DFT results

At the HSE06 hybrid DFT level, Mg on Si's site next to Si on N's site in β-Si3N4 [P63/m] (in its lowest form at each charge) (remark: the supercell may bias an open shell's anisotropy; not checked against measurements) shows a lowest principal value of the elastic dipole (positive if it expands the crystal) (charge 0) of -2.2 eV, a middle principal value of the elastic dipole (positive if it expands the crystal) (charge 0) of 11.8 eV and a highest principal value of the elastic dipole (positive if it expands the crystal) (charge 0) of 21.7 eV.
At the DD-PBE0 on r2SCAN geometries level, an added Ru atom in a-Y2O3 (averaged over cells with only the lowest-energy site of each counted) (remark: not checked against measurements; a learned potential made the glass) shows a transition level above valence band (+4/+3) of 1.88 eV, a transition level above valence band (+3/+2) of 2.62 eV, a transition level above valence band (+2/+1) of 3.78 eV and a transition level above valence band (+1/0) of 3.88 eV.